DFT results

LAK predicts that Ta₂W₂O₁₁ (space group R3̄m, rhombohedral) has a computed smallest direct gap of 3.565 eV.